formula; symmetry; theory; result
ScGaAlN3 (scandium gallium aluminum nitride); #156; MACE-MPA-0+D3(BJ) (machine-learned potential); ΔH_f -1.20 eV atom⁻¹
ZrCr2Se8 (zirconium chromium selenide); #164; rVV10; density of electronic states g(E) within roughly 0.4 eV on either side of the Fermi level 0.703 states/eV per atom